* HfZrO4 [Pc], F on O's site next to Sc on Hf's site, polar orthorhombic phase, Hf and Zr in alternate (001) planes, charge -2, on the O site with 2 Zr at 2.04 to 2.16 Å and 1 Hf at 2.13 Å: DFT-r2SCAN atoms-in-molecules (AIM) charge of one zirconium atom 3.0 Å from the defect's center 2.40 e, mean QTAIM charge q(O) of 2 atoms 3.2 Å from the centre of the defect -1.33 e, atoms-in-molecules (AIM) charge of one oxygen atom 3.3 Å from the defect's center -1.37 e, atoms-in-molecules (AIM) charge of one oxygen atom 3.6 Å from the defect's center -1.35 e, mean QTAIM charge q(O) of 2 atoms 3.8 Å from the centre of the defect -1.33 e, atoms-in-molecules (AIM) charge of one zirconium atom 5.2 Å from the defect's center 2.27 e
* AlN, zirconium–vacancy defect pair ($\mathrm{Zr_{Al}}$–$\mathrm{V_{N}}$), charge -2, atom: Zr with 4 N at 2.16 to 2.89 Å and 3 Al at 2.70 to 2.78 Å, part of the defect: DFT-r2SCAN (remark: the vacancy's electrons may be shared out unevenly) ground-state q$_{Bader}$(Zr) 1.19 e
* Si$_{0.5}$Ge$_{0.5}$(100)(2×1) surface with one hydrogen atom bonded to each end of every dimer, Zr atom (in Cl3Zr; bonded to 3 Cl, and to Si of the surface) of the adsorbed product of the step Si-H* + ZrCl4 → Si-ZrCl3* + HCl, coverage 0.82 per nm²: r²SCAN on r²SCAN+rVV10 geometries (remark: one random arrangement of the alloy; the product may have lower forms) ground-state partial charge on Zr from Bader analysis 2.08 e
* monoclinic ZrO$_{2}$ [P2$_{1}$/c], rhodium at the zirconium position, charge -3, atom: Zr with 7 O at 2.07 to 2.32 Å and 1 Rh at 2.72 Å, 2.7 Å from the defect: DFT-r2SCAN ground-state q$_{Bader}$(Zr) 2.55 e, Zr Bader charge variation ΔQ with respect to the perfect lattice -0.11 e
* TaSi$_{2}$ [P6$_{2}$22], zirconium at the silicon position: DFT-r2SCAN Bader charge on Zr 1.22 e, μ(Zr) 0 μB, Ω$_{rel}$ 12.6 Å³, nearest Zr–Si separation 2.68 Å, nearest Zr–Ta separation 2.74 Å
* orthorhombic Hf0.5Zr0.5O2 between TiN(111) electrodes, Zr atom (bonded to 1 H at 2.05 Å and 6 O at 2.13 to 2.40 Å; bonded to the added H; 2.5 Å into the orthorhombic Hf0.5Zr0.5O2 from the electrode's outer plane that the polarization points towards) at interstitial H (1.8 Å into the orthorhombic Hf0.5Zr0.5O2 from the electrode's outer plane that the polarization points towards) in a stack: DFT-r2SCAN (remark: one small model of the interface; the stack's own moments are left out) Bader partial charge q of zirconium (ground state) 2.08 e, screening charge (electrons gained) on the core-hole atom in bands within roughly 1 eV of E$_{F}$ 0.84